Computed values

* adsorbate-free Mo(110), O atom (bonded to H, and to 3 Mo of the surface) of intact adsorbed OH, coverage 0.89 per nm²: PBEsol ΔSCF on r2SCAN+rVV10 geometries binding energy E_b of the oxygen 1s level with respect to the Fermi energy after calibration to one experimental line 532.51 eV
* reaction Cu(P(CH3)3)(acac)* → Cu(P(CH3)3)* + acac* on Al-terminated θ-CuAl2(001), acac: acetylacetonate: harmonic transition-state theory on optB88-vdW//rev-vdW-DF2 (remark: the same calculation in rev-vdW-DF2 missed its lab check on barriers; a bond is so stretched that an adsorbate may be little more than its pieces; the barrier may be too low, as DFT didn't follow the whole path) base-10 logarithm of the forward reaction rate constant in s⁻¹ at 200 °C 10.6, base-10 logarithm of the forward reaction rate constant in s⁻¹ at 300 °C 10.9, base-10 logarithm of the forward reaction rate constant in s⁻¹ at 400 °C 11.2